Computed values

When a surface Cu atom (bonded to 9 Cu, and to O of the adsorbate; 0.1 Å above the adsorbate-free surface's top heavy atom; one of 2 alike) beside the adsorbed product of the step MoO2Cl2 → MoO2Cl* + Cl* on clean Cu(111) surface (θ = 1.14 nm⁻²) is calculated with r2SCAN+rVV10 (remark: the product may have lower forms), the smallest bonded Cu–Cu distance is 2.49 Å, the largest bonded Cu–Cu distance is 2.61 Å and the interatomic distance of the Cu-O bond (substrate to adsorbate) is 2.08 Å.